[RPBE//rev-vdW-DF2] reaction Al(CH3CH(CH2)CH3)(Cp)* → Al(Cp)* + CH3CH(CH2)CH3* on Al-terminated γ-TiAl(110) (remark: no saddle, as the path falls straight to the products; the top lies below the separated reactants or products): energy of the proposed path's top above the adsorbed reactant = -0.07 eV
[RPBE//rev-vdW-DF2] surface reaction MoOCl4_ads → MoOCl3_ads + Cl_ads on Mo(110) with 5.3 × 10¹⁴ cm⁻² of preadsorbed NH, 1.12 nm² cell (remark: the layer rearranges into a higher form than its reference, and a lower one may exist; a pose with a barely broken bond is lower; an adsorbed state may be short-lived; it may split as it lands; no saddle, as the path falls straight to the products): energy of the proposed path's top above the adsorbed reactant = 0.00 eV
[r2SCAN+rVV10//rev-vdW-DF2] the reaction Ti(CH3CH(CH3)O)4(NH3)* → Ti(CH3CH(CH3)O)4* + NH3* on N/Ti-terminated TiN(100) (remark: the same calculation in rev-vdW-DF2 missed its lab check; no saddle was found on the path): energy of the proposed path's top above the adsorbed reactant = 0.47 eV
[optB88-vdW//rev-vdW-DF2] cyclo[BBB]* ring opening to BBB* over Ir(211) (remark: the same calculation in rev-vdW-DF2 missed its lab check; no saddle, as the path falls straight to the products; the top lies below the separated reactants or products): energy of the proposed path's top above the adsorbed reactant = -0.08 eV
[optB88-vdW//rev-vdW-DF2] reaction Ru(CH3C(O)CHC(CH2)O)(acac)(CO)2* → Ru(acac)(CO)2* + CH3C(O)CHC(CH2)O* on Ru(0001) precovered with 15.7 Si per nm², 1.59 nm² cell, acac: acetylacetonate (remark: the same calculation in rev-vdW-DF2 missed its lab check on clean surfaces' barriers; an adsorbed state may be short-lived; the search may have missed a lower arrangement of the layer; the barrier may be far too high, as the top wasn't joined to the reactant; no saddle, as the path falls straight to the products; further bonds break past the saddle): energy of the proposed path's top above the adsorbed reactant = 0.63 eV
[optB88-vdW//rev-vdW-DF2] surface reaction Hf(HN(CH3)2)(NH2)(ads) → Hf(NH2)(ads) + HN(CH3)2(ads) on HfN(100), Hf/N-terminated (remark: the same calculation in rev-vdW-DF2 missed its lab check; the program warned about an electronic state; no saddle, as the path falls straight to the products): energy of the proposed path's top above the adsorbed reactant = 0.70 eV
[rev-vdW-DF2] elementary step Ta(NH)F* → Ta(HF)N* on the N termination of ε-TaN(10-11) (remark: this method missed its lab check; no saddle, and the path may rise further; the top lies below the separated reactants or products): energy of the proposed path's top above the adsorbed reactant = 2.68 eV
[r2SCAN+rVV10//rev-vdW-DF2] dissociation of adsorbed SiH3OC(CF3)(CHC(CF3)(O)) into adsorbed SiH2OC(CF3)(CHC(CF3)(O)) and an adsorbed H atom on the (211) surface of Rh (remark: the same calculation in rev-vdW-DF2 missed its lab check; a much lower path may exist; it probably has a faster way to split; no saddle was found on the path; the slab's lower magnetic state isn't used; further bonds break past the saddle): energy of the proposed path's top above the adsorbed reactant = 2.41 eV, energy of the proposed path's top relative to the gas-phase reactant = -0.60 eV
[RPBE//rev-vdW-DF2] reaction Al(EtCp)I* → Al(EtCp)* + I* on Al/Ir-terminated IrAl(110) (remark: the barrier may be far too high, as the path may not begin at the reactant's lowest pose; no saddle, as the path falls straight to the products): energy of the proposed path's top above the adsorbed reactant = 0.08 eV
[r2SCAN+rVV10//rev-vdW-DF2] decomposition of surface-bound AlH2F to surface-bound AlHF and hydrogen adatom on W(110) (remark: the same calculation in rev-vdW-DF2 missed its lab check; no saddle, as the path falls straight to the products; the top lies below the separated reactants or products): energy of the proposed path's top above the adsorbed reactant = -0.03 eV, energy of the proposed path's top relative to the gas-phase reactant = -3.82 eV
[RPBE//rev-vdW-DF2] cyclo[C(CH2CH3)(SiCl)CHCHCHCH]* → EtCp* + SiCl* on Si-terminated NiSi2(111) (remark: no saddle, as the path falls straight to the products): energy of the proposed path's top above the adsorbed reactant = 0.23 eV
[r2SCAN+rVV10//rev-vdW-DF2] surface reaction IrH(PF3)4(a) → IrH(PF3)3(a) + PF3(a) over Si-terminated IrSi(011) (axes b < a < c) (remark: the same calculation in rev-vdW-DF2 missed its lab check; no saddle, as the path falls straight to the products): energy of the proposed path's top above the adsorbed reactant = 0.38 eV, energy of the proposed path's top relative to the gas-phase reactant = -0.87 eV
[rev-vdW-DF2] reaction SiN(C(CH3)(NCH3))(CH3)* → Me-amd* + Si* on Co/Si-terminated CoSi(100), Me-amd: N,N'-dimethylacetamidinate (remark: this method missed its lab check; no saddle, as the path falls straight to the products): energy of the proposed path's top above the adsorbed reactant = 0.09 eV
[optB88-vdW//rev-vdW-DF2] the reaction Mo(N(CH3)2)3N* → Mo(N(CH3)2)3* + N* on Mo/N-terminated β-Mo2N(001) (remark: the same calculation in rev-vdW-DF2 missed its lab check; no saddle, as the path falls straight to the products): energy of the proposed path's top above the adsorbed reactant = 0.85 eV
[r2SCAN+rVV10//rev-vdW-DF2] NiSi(111), Ni/Si-terminated: cyclo[CH(SiH3)CHCHCHCH]* → cyclo[CH(SiH2)CHCHCHCH]* + H* (remark: the same calculation in rev-vdW-DF2 missed its lab check; no saddle, as the path falls straight to the products): energy of the proposed path's top above the adsorbed reactant = 0.30 eV, energy of the proposed path's top relative to the gas-phase reactant = -1.80 eV
[RPBE//rev-vdW-DF2] the reaction Al(CH3O)* → Al* + CH3O* on Al-terminated Al3Ta(110) (remark: no saddle, as the path falls straight to the products): energy of the proposed path's top above the adsorbed reactant = 0.32 eV
[r2SCAN+rVV10//rev-vdW-DF2] reaction SiN(CH3)2* → N(CH3)2* + Si* on Si-terminated tetragonal MoSi2(112) (remark: the same calculation in rev-vdW-DF2 missed its lab check; no saddle, as the path falls straight to the products; the top lies below the separated reactants or products): energy of the proposed path's top above the adsorbed reactant = -0.11 eV
[rev-vdW-DF2] reaction Cu(hfac)2* → Cu(hfac)* + hfac* on Al-terminated θ-CuAl2(001) precovered with 0.5 hfac per nm², 1.83 nm² cell, hfac: hexafluoroacetylacetonate (remark: this method missed its lab check on clean surfaces' barriers; an adsorbed state may be short-lived; it may split as it lands; the surface itself rearranges; no saddle was found on the path; the top lies below the separated reactants or products): energy of the proposed path's top above the adsorbed reactant = -0.02 eV
[RPBE//rev-vdW-DF2] Rh(PF3)4* decomposition to Rh(PF3)3* + PF3* on an Si-terminated MnP-type RhSi(011) slab with axes labelled so that b < a < c (remark: no saddle, as the path falls straight to the products; the top lies below the separated reactants or products): energy of the proposed path's top above the adsorbed reactant = -0.02 eV
[optB88-vdW//rev-vdW-DF2] the reaction Al(EtCp)(CH3)2* → Al(CH3)2* + (EtCp)* on Al/Ni-terminated NiAl(110) (remark: the same calculation in rev-vdW-DF2 missed its lab check; no saddle was found on the path): energy of the proposed path's top above the adsorbed reactant = 0.00 eV, energy of the proposed path's top relative to the gas-phase reactant = -1.11 eV
[optB88-vdW//rev-vdW-DF2] the reaction Al(CH3CH(CH2)CH3)2(acac)* → Al(CH3CH(CH2)CH3)2* + acac* on Al-terminated RuAl(100), acac: acetylacetonate (remark: the same calculation in rev-vdW-DF2 missed its lab check; a lower path, on which other bonds change too, may exist; a much lower path may exist; no saddle, and the path may rise further): energy of the proposed path's top above the adsorbed reactant = 2.44 eV, energy of the proposed path's top relative to the gas-phase reactant = -0.69 eV
[rev-vdW-DF2] the reaction Si2H6* → 2 SiH3* on Si-terminated C54-TiSi2(111) (remark: this method missed its lab check; no saddle, as the path falls straight to the products): energy of the proposed path's top above the adsorbed reactant = 0.25 eV, energy of the proposed path's top relative to the gas-phase reactant = -0.33 eV
[optB88-vdW//rev-vdW-DF2] reaction TaCp(CO)4* → TaCp(CO)3* + CO* on Si-terminated TaSi2(10-12) (remark: the same calculation in rev-vdW-DF2 missed its lab check; the surface itself rearranges; no saddle, and the path may rise further): energy of the proposed path's top above the adsorbed reactant = 0.28 eV
[RPBE//rev-vdW-DF2] decomposition of surface-bound SiH3SiH2 to surface-bound SiH3 and SiH2 on silicon-terminated tetragonal WSi2(112) (remark: no saddle, as the path falls straight to the products): energy of the proposed path's top above the adsorbed reactant = 0.54 eV
[RPBE//rev-vdW-DF2] the reaction Ti(CH3)Br3* → TiBr3* + CH3* on Al-terminated Al3Ti(110) (remark: a stray imaginary mode, so a lower structure may lie near; no saddle was found on the path): energy of the proposed path's top above the adsorbed reactant = 0.43 eV
[optB88-vdW//rev-vdW-DF2] reaction Ni(CH3N(CH3)CH2C(CH3)O)(dmap)* → Ni(dmap)* + CH3N(CH3)CH2C(CH3)O* on Ni(111), dmap: 1-dimethylamino-2-propoxide (remark: the same calculation in rev-vdW-DF2 missed its lab check; no saddle was found on the path): energy of the proposed path's top above the adsorbed reactant = 0.36 eV
[r2SCAN+rVV10//rev-vdW-DF2] reaction Al(CH3CH(CH2)CH3)2(CH2CHCH2)* → Al(CH3CH(CH2)CH3)2* + CH2CHCH2* on Al/Rh-terminated RhAl(110) (remark: the same calculation in rev-vdW-DF2 missed its lab check; a bond is so stretched that an adsorbate may be little more than its pieces; the barrier may be far too high, as the path may not begin at the reactant's lowest pose; the path may not begin at the reactant's pose; no saddle was found on the path): energy of the proposed path's top above the adsorbed reactant = 0.38 eV
[rev-vdW-DF2] SiHBr2_ads → SiHBr_ads + Br_ads on silicon-terminated NbSi2(10-12) (remark: this method missed its lab check; no saddle, as the path falls straight to the products; the top lies below the separated reactants or products): energy of the proposed path's top above the adsorbed reactant = -0.04 eV
[RPBE//rev-vdW-DF2] splitting of surface-bound SiHOCH(CH2N(CH3)2)(CH3) into surface-bound SiOCH(CH2N(CH3)2)(CH3) and one hydrogen adatom on the Ni-terminated (100) face of δ-phase Ni2Si (unit cell with b < a < c) (remark: no saddle, as the path falls straight to the products): energy of the proposed path's top above the adsorbed reactant = 0.19 eV